Calculated properties

compound & symmetry & system & measured & theory & remark & result \\
\hline
TlRbS & P3m1 & (11-20) surface plane, slab thickness = 10.7 Å & - & TASK & - & CBM depth below vacuum 0.71 eV \\
ZrCuGa & P-6m2 & - & - & MACE-MPA-0 (machine-learned potential) & - & frequency of the lowest Γ-point optical mode (negative values denote imaginary frequencies) 65.13 1/cm \\
corundum-type Ti2O3 & - & (11-20) surface plane, slab thickness = 5.0 Å & bulk Ti2O3 (corundum, R-3c): band gap 0.1 eV (approximate, low-temperature insulating phase) & r2SCAN+D3(BJ) & - & computed bandgap energy 0.00 eV \\
Pd6Pt2Nb & C2/m & - & - & PET-OMAD-S (machine-learned potential) & - & formation energy -0.34 eV/atom \\
Al9CuAgTi & P4mm & Ga(Al) center (next to 8 Al, 2 Cu and 2 Ti), 1 out of 36 & - & AM05 & doubtful: it includes the strain energy of another functional's geometry & substitution energy 0.04 eV \\
RaSb2O6 & P-31m & (10-11) surface plane, slab thickness = 11.0 Å & - & PBEsol & doubtful: the cell isn't fully relaxed & specific surface energy 0.78 J m-2 \\
GaRuZrSc & P4mm & (110) surface plane, slab thickness = 4.6 Å & - & r2SCAN & - & electron work function 3.88 eV \\
Co7CrTa4 & C2 & pair in the middle configuration & - & PET-OMat-S (machine-learned potential) & - & energy of the pair relative to the two isolated defects 0.010 eV \\